| Compound | Functional | ΔE$_v$ (film relative to the substrate) [eV] | ΔE$_c$ (film relative to the substrate) [eV] |
|---|---|---|---|
| beryllium oxide (10$\bar{1}$0)/barium metasilicate (001) heterointerface | r2SCAN+rVV10 with HSE06 band edges | -0.286 | 2.85 |
| thallium indium disulfide (0001)/tetragonal barium titanate (100) heterointerface | r2SCAN+rVV10 with HSE06 band edges | 3.01 | 0.510 |
| zinc hexafluorostannate (11$\bar{2}$0)/tetragonal barium titanate (100) heterointerface | r2SCAN+rVV10 with HSE06 band edges | -3.45 | -0.409 |
| sodium tetrafluoroaluminate (010)/germanium(111) heterointerface | r2SCAN+rVV10 with HSE06 band edges | -4.60 | 4.02 |
| calcium fluoride (110)/lanthanum hafnate (110) heterointerface | r2SCAN+rVV10 with HSE06 band edges | -2.38 | 1.21 |
| K$_3$OI(100)/calcium sulfide (100) heterointerface | r2SCAN+rVV10 with HSE06 band edges | 0.0508 | -0.990 |
| P21/m HfS3(001) on Pbam Pb3O4(100) | r2SCAN+rVV10 with HSE06 band edges | 0.000180 | 0.196 |
| K$_2$PtS$_2$(011)/zinc oxide (11$\bar{2}$0) heterointerface | r2SCAN+rVV10 with HSE06 band edges | 1.64 | 1.52 |